Compound; Case; Functional; Remark; Binding energy of the Ir 4f7/2 photoemission line (zero at the Fermi level, calibrated using one measured line) [eV]; Ir 4f7/2 relative binding energy (substrate line set to zero) [eV]; Initial-state contribution to the Ir 4f7/2 core-level shift relative to the substrate peak [eV]; Ir 4f7/2 core-level shift from the substrate line (final-state part only) [eV]
0.25 ML O(fcc)/Ir(111)-(2×2); "surface Ir atom (bonded to 9 Ir, and to Cl of the adsorbate; 1.2 Å below the adsorbate-free surface's top heavy atom; one of 2 alike) beside intact adsorbed WOCl4, coverage 0.98 per nm²"; r²SCAN ΔSCF on r²SCAN+rVV10 geometries; "its lab check passed, but had no case like this; partly dissociated, with a bond stretched by over 18%; at best metastable, as a reacted form is lower; a bond of the surface opens"; 60.52; -0.29; -0.33; 0.04